When ScHOSe (space group P21/m) is calculated with WC, the calculated Eg (direct) is 1.807 eV.
We ran HSE12 on ScAgSe2 (space group P-3m1) (+0.75% biaxial strain in the (10-10) plane) and found that its calculated Eg (direct) is 2.623 eV.
When Pb5CdSe3Te3 (space group P3m1) (-4.5% biaxial strain in the (11-20) plane) is calculated with rev-vdW-DF2, the calculated Eg (direct) is 0.375 eV.
When ordered Cu2Hf0.5Zr0.5Se3 (space group Pm) (+1.6% uniaxial strain along [010]) is calculated with r2SCAN+D3(BJ), the calculated Eg (direct) is 0.663 eV.